Simulation summary

HSE06 gives GaInAl2N4 (C2/m) (-0.75% [001] uniaxial strain) a lattice constant a of 10.00 Å, a lattice constant b of 3.000 Å, a lattice constant c of 5.183 Å, a density of 6.388 g/cm³, a mean distance to the nearest neighbour of 2.047 Å and a shortest distance from Al to its first shell of neighbours of 1.997 Å.
PET-OMat-S (machine-learned potential) predicts that Cd3BeSeTe3 (P3m1) has an elastic constant C44 of 13.58 GPa, a Poisson's ratio (Hill average) of 0.329, a longitudinal speed of sound in a polycrystal of 3.359 km/s, a transverse speed of sound in a polycrystal of 1.696 km/s and an elastic Debye temperature of 179.8 K.
MACE-MPA-0 (machine-learned potential) predicts that Pt5Cu3 (R-3m) (remark: without LO-TO splitting) has a top optical phonon of 207 cm-1.
PET-OMat-S (machine-learned potential) predicts that MgCr2Pd9 (I4/mmm) (remark: not the ground state) has a volume of 15.1 Å³/atom.